{"formula": "Y-doped wurtzite Al0.75Sc0.25N with Y on 8.33% of cation sites", "case": "(0001) film, equibiaxial strain -1%, one SQS realization, cell contents Al32Sc12Y4N48", "xc": "DFT-r2SCAN", "remark": "not checked against measurements", "ε_⊥^S (static, E ⊥ c)": 9.64, "ε_∥(0) for E ∥ c at fixed strain": 12.71}
{"formula": "tetraboron carbide (B4C)", "sg": "Cm", "case": "interstitial O (O_i)", "xc": "DFT-r2SCAN", "Q_Bader(O), q = 0 [e]": -1.69}
{"formula": "gaseous GeCl2(OMe2)⁻", "case": "doublet, in loosely held pieces, anion of: dichloro(dimethyl ether)germanium", "xc": "ωB97X-D3(BJ)", "stockholder (Hirshfeld) charge on Ge [e]": -0.17, "Hirshfeld partial charge on each chlorine atom [e]": -0.36, "Hirshfeld ρ_s(Ge)": 0.84, "integrated spin density on each Cl atom (Hirshfeld partitioning)": 0.07}
{"formula": "initially clean amorphous Al2O3 after adsorption of 0.9 HF/nm²", "case": "simulation cell with a 1.11 nm² cross-section parallel to the surface", "xc": "r2SCAN+rVV10", "remark": "a rebuilt layer, which a real surface needn't reach; one patch of a glass that a learned potential made", "mean QTAIM (Bader) atomic charge of added F bonded to 1 Al [e]": -0.89, "average F–Al bond length of added F bonded to 1 Al [Å]": 1.649}
{"formula": "aqueous cleavage of the Si-O bond of Si(OH)3-OSi(OH)3 (a cluster model of SiO2) by water (helped by acetic acid)", "case": "3 additional explicit H₂O, etchant at 1 mol L⁻¹, associative reaction path", "xc": "PBE0-D3(BJ)/SMD//B3LYP-D4", "remark": "this method missed its lab check; in ωB97M-V/SMD it lies below a neighboring minimum, so is no barrier from that side", "free energy of the third transition state (Si-O bond breaking) with respect to the isolated reactants at 25 °C [kJ mol⁻¹]": 71.7}
{"formula": "reaction Ni(Cp)* → Ni* + (Cp)* on Al/Ni-terminated NiAl(110) precovered with 2.1 I per nm²", "case": "0.94 nm² of surface per periodic cell", "xc": "RPBE//rev-vdW-DF2", "remark": "this method puts whole depositions too far uphill", "reaction energy with each species adsorbed separately [eV]": 1.43}
{"formula": "V-substituted orthorhombic Pca2_1 HfO2 (V on 12.5% of cation sites) compensated by vacancies on 3.12% of cation sites", "case": "zero stress, one Hf27V4O64 special quasirandom structure (SQS)", "xc": "r2SCAN+rVV10", "remark": "not checked against measurements", "a [Å]": 5.276, "b-axis lattice parameter [Å]": 4.972, "c [Å]": 5.045}
{"formula": "amorphous InGaZnO4 (a-InGaZnO4)", "case": "O atom (bonded to 2 In and 2 Zn; 2.63 Å from the defect) at an O vacancy holding one H (charge -1; as H on metal; the missing O was bonded to 3 In and 1 Zn; nearest metals Zn at 1.6 Å, In at 1.9 Å, In at 2.4 Å, In at 2.4 Å and Ga at 3.5 Å)", "xc": "HSE06 on r2SCAN geometries", "remark": "such values missed their lab check; a learned potential made the glass; metals trap two of the electrons, and in HSE06 such forms are almost never as stable as charge +1", "C_Q(¹⁷O) [MHz]": -2.92}
{"formula": "freestanding Hf0.5Zr0.5O2 membrane with (111) faces and 5 cation layers, derived from the polar oIII polymorph (Pca2_1)", "case": "[001] polar axis, Hf and Zr on alternating atomic planes, adsorption of 3 H2O per face plus transfer of 1 H⁺ from the positive to the negative face in each 45 Å² cell", "xc": "r2SCAN on r2SCAN+rVV10 geometries", "remark": "not checked against measurements", "surface formation energy (mean of both faces, relative to the crystal and free H2O at 0 K) [J/m2]": 0.00, "formation energy relative to monoclinic P21/c bulk and gas-phase H2O at 0 K [meV per cation]": 55.9, "polymorph energy of the bulk from which the slab was cut, measured from the monoclinic (P21/c) bulk [meV per cation]": 54.6, "H2O adsorption energy per cell relative to the bare film (negative = favorable) [eV]": -7.984}
{"formula": "gaseous YEtCl2⁻", "case": "doublet, rearranged, anion of: dichloro(ethyl)yttrium", "xc": "ωB97X-D3(BJ)", "closest Y-C distance [Å]": 2.357, "closest Y-Cl distance [Å]": 2.519}
{"formula": "gaseous Al(C9H21Si2)3 (C9H21Si2 has SMILES C[Si](C)(C)C=C[CH-][Si](C)(C)C)", "case": "from the crystal with space group P-1, 2 formula units per primitive cell", "xc": "rev-vdW-DF2", "dipole moment [D]": 0.87, "average length of the Al–C bonds [Å]": 1.976}
{"formula": "Hf interstitial within a freestanding 1T-HfSe2 monolayer", "xc": "DFT-HSE06", "remark": "such values missed their lab check", "E(+1/+2) - E_VBM [eV]": 0.84, "E_CBM - E(+1/+2) [eV]": 0.52, "position of the +2/+1 defect transition level relative to E_vac [eV]": -5.30}
{"formula": "aqueous cleavage of the Si-N bond of SiCl(OH)2-NHSiH3 (a cluster model of nitride with leftover Cl) by HF2⁻", "case": "3 further explicit waters, etchant at 1 mol/L", "xc": "r2SCAN-D4/SMD//B3LYP-D4", "remark": "this method missed its lab check", "free energy of the pre-reaction complex with respect to the isolated reactants at 25 °C [kJ mol⁻¹]": -0.8, "product-complex free energy at 25 °C, referenced to the free reactants [kJ mol⁻¹]": -57.0}
{"formula": "clean tungsten (110) surface", "case": "reaction PhSH → SPh* + H* (by S-H scission; PhSH = benzenethiol), 10 Pa gas pressure, 1.13 nm² cell", "xc": "transition-state theory on r2SCAN+rVV10", "remark": "this method missed its lab check on sticking probabilities; an upper limit; no saddle was found", "log10 γ (γ = reaction probability per collision) at 250 °C": 0.0}
{"formula": "clean Si(001)-(2×1)", "case": "reaction SiH3Cl(g) → SiH2Cl* + H* (dissociative adsorption; SiH2Cl goes to the Ge atom and H to the Si atom) at neighbouring atoms of two dimers in one row (bare Si and bare Ge), cell cross-section 2.36 nm² parallel to the surface", "xc": "transition-state theory on RPBE//r2SCAN+rVV10", "remark": "r2SCAN+rVV10 missed its lab check on barriers; a state with two lone dangling bonds may have a lower, spin-polarized form", "log10(rate/s⁻¹) per free site from the gas at 1 Torr, 400 °C": -2.6, "log10(rate/s⁻¹) per free site from the gas at 1 Torr, 600 °C": -1.6, "log10(rate/s⁻¹) per free site from the gas at 1 Torr, 800 °C": -0.9, "log10(rate/s⁻¹) per free site from the gas at 1 Torr, 1000 °C": -0.4}
{"formula": "clean copper (111) surface", "case": "reaction C2F3O2* → C2F3O* + O* at a full inhibitor layer of CF3COOH (bound by CF3COOH → C2O2F3* + ½ H2; 6.1 per nm²), cell footprint 1.48 nm²", "xc": "transition-state theory on rev-vdW-DF2//r2SCAN+rVV10", "remark": "r2SCAN+rVV10 missed its lab check on layers' densities and losses; other bonds change too", "log10[k₊ (s⁻¹)] for the forward reaction at 250 °C": -8.4}